Calculated properties

[DFT (PBE)] cubic Ca1 Hf1 Ir1 Zn1 in F-43m, cubic, neutral iridium antisite on the zinc site, calculated in a cell of 32 atoms: density of states within about 0.4 eV of the Fermi level = 0.536 states/eV per atom
[DFT (PBE)] tetragonal Fe1 Ge1 Te4 Tl2(100) in I-42m, tetragonal, 8.2 Å thick film (remark: doubtful: it includes the strain energy of another functional's geometry): surface energy = 0.18 J/m2
[PBE+D3(BJ)] monoclinic S1 Se1 Sn1 in C2/m, monoclinic, niobium-on-tin substitution (next to 2 S and 4 Se), 12.5% Nb-doped (remark: doubtful: the moment doesn't fit the electron count, so bands are partly filled on this k-mesh): net spin moment of the cell = 0.557 μB, largest spin moment on one atom = 0.249 μB
[revPBE+D3] Ge2 S4 Se1 Sn2 Te3, sheet: density of states within about 0.4 eV of the Fermi level = 0.407 states/eV per atom